First-principles data

Task: estimate the r²SCAN result for Mg2Sc2Ag3Zn [P-4m2].
Answer: D(E) averaged from about 0.4 eV below to about 0.4 eV above EF 0.547 states/eV per atom

Q: What does r²SCAN+D3(BJ)-ATM give for the neutral Al vacancy (site 3 of 3) in Al3B5N5P3 [Cm] (calculated in a cell of 32 atoms) (remark: doubtful: the moment doesn't fit the electron count, so bands are partly filled on this k-mesh)?
A: The cell spin magnetic moment is 1.174 Bohr magnetons and the maximum site-projected spin moment is 0.163 Bohr magnetons.

Task: estimate the r²SCAN result for Cd3ZnS2Se2(010) surface [Amm2] (15.8-Å-thick slab).
Answer: computed electronic band gap 1.42 eV

Q: What does HSE06 give for NaCdAs(001) surface [Pnma] (8.0-Å-thick slab)?
A: The EA is 2.70 eV.

Q: What does PBEsol give for Mn3Ge [R-3m]?
A: The D(E) averaged from about 0.4 eV below to about 0.4 eV above EF is 1.186 states/eV per atom, the spin polarization ratio near the Fermi energy is 49.68 %, the G_Hill is 69.78 GPa, the VRH Young's modulus is 189.0 GPa, the stiffness matrix element C11 is 246.2 GPa and the stiffness matrix element C12 is 200.4 GPa.

Task: estimate the MS-B86bl result for FeCoPtNi(100) surface [I-4m2] (3.7-Å-thick slab) (remark: doubtful).
Answer: spin polarization ratio near the Fermi energy -70.02 %

Q: What does PBEsol give for CePdSb(11-20) surface [P63/mmc] (9.1-Å-thick slab)?
A: The mean NN distance is 2.744 angstrom, the distance between the top and bottom atomic planes of the slab is 7.400 angstrom and the shortest interatomic distance d_min is 2.608 angstrom.

Task: estimate the r²SCAN+D3(BJ)-ATM+SOC result for the neutral H interstitial in HfPd2Ag [P4/mmm] (calculated in a cell of 32 atoms).
Answer: D(E) averaged from about 0.4 eV below to about 0.4 eV above EF 0.337 states/eV per atom

Task: estimate the r²SCAN result for HfSeTe [I-4m2].
Answer: lattice parameter a 7.945 angstrom and c 11.20 angstrom

Task: estimate the r²SCAN result for Hf6ZrCN6 [Cm].
Answer: lattice parameter a 5.575 angstrom, cell length b 3.221 angstrom and c 18.48 angstrom

Task: estimate the SevenNet-l3i5 (machine-learned potential) result for NbAl [P4/nmm].
Answer: V/N 17.2 Å³/atom

Q: What does r²SCAN+rVV10 give for Bi replacing Cu in a sheet of Cu2CrSe4 (1/8 substitution)?
A: The cell spin magnetic moment is 2 Bohr magnetons and the maximum site-projected spin moment is 1.572 Bohr magnetons.

Task: estimate the MACE-MPA-0 (machine-learned potential) result for Ba2OsH6(111) surface [Fm-3m] (9.2-Å-thick slab).
Answer: E_surf 0.36 J m-2

Q: What does AM05 give for Br substituting for Se (site 2 of 3) in La3CuSiSe7 [P63] (1 in 14) (remark: doubtful: it includes the strain energy of another functional's geometry)?
A: The ΔE_sub is 0.97 eV.

Task: estimate the HSE06 result for NaRuBi2O6(001) surface [P21/c] (8.0-Å-thick slab) (remark: not the ground state).
Answer: maximum site-projected spin moment 1.582 Bohr magnetons

Task: estimate the PET-OMAD-S (machine-learned potential) result for Ta4Te7S [Pm] (remark: doubtful: it includes the strain energy of another functional's geometry).
Answer: heat of formation -0.43 eV/atom